Simulation summary

Within DD-PBE0 on HSE06 geometries, Ga on Si's site next to interstitial C in 4H-SiC (space group P63mc) (4H polytype, charge 0, spin 1/2, on the quasi-cubic site of Si, about Cs symmetry, nucleus: C with 3 Si at 1.85 to 1.86 Å and 1 Ga at 1.96 Å, 2.86 Å from the atom with the most spin, mean of 2 alike) is found to have an isotropic HFCC for ¹³C of 8.27 MHz, a b(¹³C) (where A∥ = a + 2b) of 1.16 MHz and a Voronoi spin population of the atom of 0.009 electrons.